{"compound": "silver gold fluoride (AgAuF4)", "space_group": "I4/mcm, no. 140", "method": "r²SCAN+rVV10", "bulk modulus [GPa]": 60}
{"compound": "sodium gallium hydride (NaGaH4)", "space_group": "I41/a, no. 88", "method": "DFT-HSE06", "theoretical least direct gap [eV]": 5.18}